First-principles data

Q: What does PBEsol + harmonic transition-state theory on rescaled r²SCAN geometries and vibrations give for F migration by the interstitial mechanism in NbC in Fm-3m (at rest F takes a site of C and pushes that atom out, under 1 bar each of HF and H2, as if the solution stayed dilute and no compound formed) (remark: not checked against measurements; the defect's cell may have distorted, which slightly raises its energy; one saddle of the network is mostly a move of host atoms, with an assumed prefactor)?
A: The log10 permeability in atoms/(m·s) at 100 °C is -71.3, the log10 permeability in atoms/(m·s) at 400 °C is -31.8 and the log10 permeability in atoms/(m·s) at 800 °C is -13.3.

Task: estimate the RPBE + harmonic transition-state theory on rescaled r²SCAN geometries and vibrations result for B diffusing interstitially in hexagonal tantalum nitride (TaN) in P-62m, hexagonal (in its stable configuration B displaces N and occupies its site, along [001], where diffusion is fastest, B2H6 and H2 partial pressures of 1 bar each, dilute limit assumed, compound formation neglected) (remark: not checked against measurements; one saddle of the network is mostly a move of host atoms, with an assumed prefactor).
Answer: log10 permeability in atoms/(m·s) at 100 °C -54.9, log10 permeability in atoms/(m·s) at 400 °C -17.9 and log10 permeability in atoms/(m·s) at 800 °C -0.6

Q: What does r²SCAN+rVV10 + harmonic transition-state theory on rescaled r²SCAN geometries and vibrations give for O diffusing interstitially in trigonal divanadium nitride (V2N) in P-31m, trigonal (in the (001) plane, along the fastest direction, H2O and H2 at 1 bar each, hypothetical dilute solid solution with no compound phases) (remark: not checked against measurements; one saddle of the network is mostly a move of host atoms, with an assumed prefactor; beyond the dilute limit, so only a formal value)?
A: The log10 permeability in atoms/(m·s) at 100 °C is 1.4, the log10 permeability in atoms/(m·s) at 400 °C is 9.6 and the log10 permeability in atoms/(m·s) at 800 °C is 13.5.

Q: What does r²SCAN + harmonic transition-state theory give for P migration by the interstitial mechanism in ZrN in Fm-3m (at rest P takes a site of N and pushes that atom out, under 1 bar of P2, as if the solution stayed dilute and no compound formed) (remark: not checked against measurements; the small cell strains the saddle, raising its energy)?
A: The log10 permeability in atoms/(m·s) at 100 °C is -86.2, the log10 permeability in atoms/(m·s) at 400 °C is -39.8 and the log10 permeability in atoms/(m·s) at 800 °C is -18.2.

Q: What does RPBE + harmonic transition-state theory on rescaled r²SCAN geometries and vibrations give for F diffusing interstitially in tetragonal Nb4N3 in I4/mmm, tetragonal (F on the N site with that N atom displaced, fastest direction (nearly isotropic), 1 bar F2, dilute limit, no compound formation) (remark: not checked against measurements; the lowest interstitial has a host atom off its site, which may take a high barrier to reach; beyond the dilute limit, so only a formal value)?
A: The log10 permeability in atoms/(m·s) at 100 °C is -12.8, the log10 permeability in atoms/(m·s) at 400 °C is 1.1 and the log10 permeability in atoms/(m·s) at 800 °C is 7.6.

Q: What does RPBE + harmonic transition-state theory on rescaled r²SCAN geometries and vibrations give for He diffusing interstitially in tetragonal ruthenium dioxide (RuO2) in P42/mnm, tetragonal (along the fastest direction [001], He pressure of 1 bar, assuming a dilute solution and no compound formation) (remark: not checked against measurements; run without spin, though r2SCAN would give the crystal moments; rough, as the barrier is comparable to kT)?
A: The log10 permeability in atoms/(m·s) at 100 °C is -17.1, the log10 permeability in atoms/(m·s) at 400 °C is -2.4 and the log10 permeability in atoms/(m·s) at 800 °C is 4.3.

Task: estimate the PBEsol + harmonic transition-state theory on rescaled r²SCAN geometries and vibrations result for Br diffusing interstitially in cubic AlOs in Pm-3m, cubic (p(HBr) = p(H2) = 1 bar, assuming a dilute solution and no compound formation) (remark: not checked against measurements; the small cell strains the interstitial, raising its energy; the small cell strains the saddle, raising its energy).
Answer: log10 permeability in atoms/(m·s) at 100 °C -109.5, log10 permeability in atoms/(m·s) at 400 °C -53.2 and log10 permeability in atoms/(m·s) at 800 °C -27.0

Q: What does r²SCAN+rVV10 + harmonic transition-state theory on rescaled r²SCAN geometries and vibrations give for C migration by the interstitial mechanism in RhSi in Pnma (in the fastest direction, along [100], under 1 bar each of CH4 and H2, as if the solution stayed dilute and no compound formed) (remark: not checked against measurements)?
A: The log10 permeability in atoms/(m·s) at 100 °C is -43.9, the log10 permeability in atoms/(m·s) at 400 °C is -11.9 and the log10 permeability in atoms/(m·s) at 800 °C is 3.1.

Task: estimate the r²SCAN+rVV10 + harmonic transition-state theory on rescaled r²SCAN geometries and vibrations result for N diffusing interstitially in cubic silver (Ag) in Fm-3m, cubic (exposed to N2 at 1 bar, extrapolated from infinite dilution, ignoring compound formation) (remark: the same calculation in r2SCAN missed its lab check on diffusivities).
Answer: log10 permeability in atoms/(m·s) at 100 °C -31.8, log10 permeability in atoms/(m·s) at 400 °C -9.4 and log10 permeability in atoms/(m·s) at 800 °C 1.0